formula, system, functional, remark, result
"indium gallium oxide (amorphous, 1 In per 2 Ga)", "O atom (bonded to 2 In and 2 Ga; 3.75 Å from the defect) at interstitial H (charge +1; as a hydroxyl; nearest metals Ga at 2.4 Å, Ga at 2.5 Å, In at 3.0 Å, Ga at 3.2 Å and Ga at 3.3 Å)", r2SCAN, "not checked against measurements; a learned potential made the glass; includes a lasting rearrangement of the glass; without the cell's charged background, about 0.2 eV higher per unit of positive charge; with the core hole its sign may differ", initial-state contribution to the O 1s binding energy shift from the average over O atoms in the defect-free film -0.05 eV; initial-state O 1s core-level binding energy shift relative to the same atom in the defect-free structure 0.06 eV
a-In–Ga–Zn–O with cation ratio In:Ga:Zn = 2:1:3, "O atom (bonded to 2 In and 2 Zn; to 3 In and 1 Zn without the defect; 3.51 Å from the defect) at interstitial H (charge -1; as a hydroxyl; nearest metals Zn at 2.5 Å, Zn at 2.6 Å, In at 2.8 Å, Ga at 3.0 Å and In at 3.2 Å)", r2SCAN, "not checked against measurements; a learned potential made the glass; it may ionize in a larger cell; metals trap two of the electrons, and in HSE06 such forms are almost never as stable as charge +1; includes a lasting rearrangement of the glass; without the cell's charged background, about 0.2 eV higher per unit of positive charge; with the core hole its sign may differ", initial-state contribution to the O 1s binding energy shift from the average over O atoms in the defect-free film -0.56 eV; initial-state O 1s core-level binding energy shift relative to the same atom in the defect-free structure -0.20 eV
"indium gallium oxide (amorphous, 2 In per 1 Ga)", "O atom (neighbours Ga at 2.00 Å (which has 6 O), In at 2.09 Å (6 O), In at 2.14 Å (6 O), In at 2.24 Å (6 O)), pristine, quenched model 3", r2SCAN, not checked against measurements; a learned potential made the glass, initial-state contribution to the O 1s binding energy shift from the average over O atoms in the defect-free film -0.48 eV
a-In–Ga–Zn–O with cation ratio In:Ga:Zn = 2:3:1, "O atom (bonded to 1 In and 2 Ga; 3.69 Å from the defect) at an O vacancy holding one H (charge +1; as H on metal; the missing O was bonded to 2 In, 1 Ga and 1 Zn; nearest metals Ga at 2.1 Å, In at 2.2 Å, Zn at 2.3 Å, In at 2.9 Å and Ga at 3.5 Å)", r2SCAN, "not checked against measurements; a learned potential made the glass; without the cell's charged background, about 0.2 eV higher per unit of positive charge; with the core hole its sign may differ", initial-state contribution to the O 1s binding energy shift from the average over O atoms in the defect-free film -0.31 eV; initial-state O 1s core-level binding energy shift relative to the same atom in the defect-free structure 0.02 eV
"indium zinc oxide (amorphous, 1 In per 2 Zn)", "O atom (bonded to 2 In and 2 Zn; 3.58 Å from the defect) at an O vacancy (charge +2; the missing O was bonded to 1 In and 3 Zn; nearest metals Zn at 1.8 Å, In at 2.5 Å, Zn at 2.5 Å, Zn at 2.6 Å and In at 3.3 Å)", r2SCAN, "not checked against measurements; a learned potential made the glass; includes a lasting rearrangement of the glass; without the cell's charged background, about 0.2 eV higher per unit of positive charge; with the core hole its sign may differ", initial-state contribution to the O 1s binding energy shift from the average over O atoms in the defect-free film -0.06 eV; initial-state O 1s core-level binding energy shift relative to the same atom in the defect-free structure -0.12 eV
"gallium zinc oxide (amorphous, 2 Ga per 1 Zn)", "O atom (bonded to 3 Ga; 3.79 Å from the defect) at interstitial H (charge +1; as a hydroxyl; nearest metals Ga at 2.3 Å, Ga at 2.4 Å, Ga at 2.6 Å, Zn at 2.6 Å and Zn at 3.0 Å)", r2SCAN, "not checked against measurements; a learned potential made the glass; without the cell's charged background, about 0.2 eV higher per unit of positive charge; with the core hole its sign may differ", initial-state contribution to the O 1s binding energy shift from the average over O atoms in the defect-free film 0.43 eV; initial-state O 1s core-level binding energy shift relative to the same atom in the defect-free structure 0.46 eV
a-In–Ga–Zn–O with cation ratio In:Ga:Zn = 1:4:1, "O atom (bonded to 3 Ga and 1 Zn; 2.94 Å from the defect) at an O vacancy holding one H (charge +1; as H on metal; the missing O was bonded to 1 In and 3 Ga; nearest metals Ga at 1.9 Å, Ga at 2.1 Å, Ga at 2.5 Å, In at 2.5 Å and Ga at 3.2 Å)", r2SCAN, "not checked against measurements; a learned potential made the glass; without the cell's charged background, about 0.2 eV higher per unit of positive charge; with the core hole its sign may differ", initial-state contribution to the O 1s binding energy shift from the average over O atoms in the defect-free film 0.33 eV; initial-state O 1s core-level binding energy shift relative to the same atom in the defect-free structure -0.03 eV
"indium gallium oxide (amorphous, 1 In per 5 Ga)", "O atom (bonded to 1 In and 2 Ga; to 1 In and 3 Ga without the defect; 2.88 Å from the defect) at interstitial H (charge +1; as a hydroxyl; nearest metals Ga at 2.5 Å, In at 2.6 Å, Ga at 2.6 Å, Ga at 2.7 Å and In at 2.8 Å)", r2SCAN, "not checked against measurements; a learned potential made the glass; without the cell's charged background, about 0.2 eV higher per unit of positive charge; with the core hole its sign may differ", initial-state contribution to the O 1s binding energy shift from the average over O atoms in the defect-free film 0.52 eV; initial-state O 1s core-level binding energy shift relative to the same atom in the defect-free structure 0.29 eV
"InGaZnO4 (amorphous, low density, 5.53 g/cm³)", "O atom (bonded to 2 Ga and 1 Zn; 2.73 Å from the defect) at interstitial H (charge -1; as H on metal; nearest metals Ga at 1.5 Å, Ga at 2.7 Å, Ga at 2.8 Å, Ga at 3.2 Å and Zn at 3.3 Å)", r2SCAN, "not checked against measurements; a learned potential made the glass; usually not the lowest form at this charge; includes a lasting rearrangement of the glass; without the cell's charged background, about 0.2 eV higher per unit of positive charge; with the core hole its sign may differ", initial-state contribution to the O 1s binding energy shift from the average over O atoms in the defect-free film -0.18 eV; initial-state O 1s core-level binding energy shift relative to the same atom in the defect-free structure -0.22 eV
amorphous In-Ga-Zn oxide (In:Ga:Zn = 5:1:3), "O atom (bonded to 2 In and 2 Zn; to 2 In and 3 Zn without the defect; 2.58 Å from the defect) at an O vacancy holding one H (charge -1; as H on metal; the missing O was bonded to 3 In and 1 Zn; nearest metals In at 2.0 Å, In at 2.0 Å, Zn at 2.3 Å, In at 2.5 Å and In at 3.7 Å)", r2SCAN, "not checked against measurements; a learned potential made the glass; it may ionize in a larger cell; metals trap two of the electrons, and in HSE06 such forms are almost never as stable as charge +1; without the cell's charged background, about 0.2 eV higher per unit of positive charge; with the core hole its sign may differ", initial-state contribution to the O 1s binding energy shift from the average over O atoms in the defect-free film -0.68 eV; initial-state O 1s core-level binding energy shift relative to the same atom in the defect-free structure -0.46 eV
a-In–Ga–Zn–O with cation ratio In:Ga:Zn = 3:2:1, "O atom (neighbours Zn at 1.93 Å (which has 4 O), Zn at 1.96 Å (5 O), Zn at 1.97 Å (4 O), In at 2.08 Å (5 O)), pristine, quenched model 3", r2SCAN, not checked against measurements; a learned potential made the glass, initial-state contribution to the O 1s binding energy shift from the average over O atoms in the defect-free film 0.31 eV
a-In–Ga–Zn–O with cation ratio In:Ga:Zn = 1:3:6, "O atom (bonded to 1 Ga and 2 Zn; 3.61 Å from the defect) at an O vacancy holding one H (charge +1; as H on metal; the missing O was bonded to 2 Ga and 1 Zn; nearest metals Ga at 1.8 Å, Ga at 1.8 Å, Zn at 2.6 Å, Zn at 3.2 Å and Ga at 3.4 Å)", r2SCAN, "not checked against measurements; a learned potential made the glass; without the cell's charged background, about 0.2 eV higher per unit of positive charge; with the core hole its sign may differ", initial-state contribution to the O 1s binding energy shift from the average over O atoms in the defect-free film -0.03 eV; initial-state O 1s core-level binding energy shift relative to the same atom in the defect-free structure 0.15 eV
"indium zinc oxide (amorphous, 5 In per 1 Zn)", "O atom (bonded to 2 In and 1 Zn; 3.27 Å from the defect) at two interstitial H from a split H2 (charge 0; as one H on metal and a hydroxyl; the metals nearest to either H are In at 1.8 Å, Zn at 2.3 Å, Zn at 2.4 Å, In at 2.8 Å and In at 2.8 Å)", r2SCAN, not checked against measurements; a learned potential made the glass; with the core hole its sign may differ, initial-state contribution to the O 1s binding energy shift from the average over O atoms in the defect-free film -0.47 eV; initial-state O 1s core-level binding energy shift relative to the same atom in the defect-free structure -0.07 eV
"indium gallium oxide (amorphous, 1 In per 1 Ga)", "O atom (bonded to 2 In and 1 Ga; 3.25 Å from the defect) at interstitial H (charge +1; as a hydroxyl; nearest metals Ga at 2.5 Å, In at 2.6 Å, In at 2.9 Å, Ga at 3.1 Å and Ga at 3.2 Å)", r2SCAN, "not checked against measurements; a learned potential made the glass; without the cell's charged background, about 0.2 eV higher per unit of positive charge; with the core hole its sign may differ", initial-state contribution to the O 1s binding energy shift from the average over O atoms in the defect-free film 0.29 eV; initial-state O 1s core-level binding energy shift relative to the same atom in the defect-free structure 0.01 eV